Formula & Case & Method & Remark & Result \\
\hline
amorphous Ta2O5 with 4.7 OH per nm² & reaction O-H* + Ru(tmm)(CO)3 → O-Ru(CO)3(tmm·H)* (Ru(tmm)(CO)3 = tricarbonyl(trimethylenemethane)ruthenium) at a full inhibitor layer of (dimethylamino)trimethylsilane (bound by SiMe3(NMe2) + H* → SiC3H9* + C2H7N; 3.9 per nm²), 1.27 nm² cell & HSE06-D3(BJ)//r2SCAN+rVV10 & not checked against measurements; a structure isn't fully relaxed; from a constrained structure, not a true saddle; one patch of a glass that a learned potential made; the slab has a lower form & saddle-point energy relative to the isolated reactants 5.92 eV; E_TS − E_IS, with the adsorbed state as initial state (IS) 6.49 eV; ΔE‡ shift of the TS level by the inhibitor (inhibited − uninhibited, best site on each) 5.79 eV \\
amorphous SiO2 surface with an OH density of 4.1 nm⁻² & reaction O-[C3H9Si]* + Ir(acac)3 → O-Ir(acac)2* + [C3H9Si]acac (Ir(acac)3 = tris(acetylacetonato)iridium) at a full inhibitor layer of (dimethylamino)trimethylsilane (bound by SiMe3(NMe2) + H* → SiC3H9* + C2H7N; 2.8 per nm²), less one molecule per cell,, 1.45 nm² cell & HSE06-D3(BJ)//r2SCAN+rVV10 & not checked against measurements; a higher saddle may lie on the way; one patch of a glass that a learned potential made; the slab has a lower form & saddle-point energy relative to the isolated reactants 2.42 eV; E_TS − E_IS, with the adsorbed state as initial state (IS) 3.32 eV \\